DFT results

With r2SCAN, we obtain for Zr₅Ni₂Pt₃In₃Sb₂ (No. 5) a B0 of 133 GPa.
Calculations on CuMn₁₄S₁₄At (No. 82) with HSE06 yield a calculated energy band gap of 2.93 eV.
With r2SCAN, we obtain for Sc₅GeS₅ (No. 12) a G-modulus of 58 GPa and an elastic modulus of 142 GPa.
Calculations on NaNb₄C₂N₃ (No. 166) with r2SCAN yield a B0 of 207 GPa.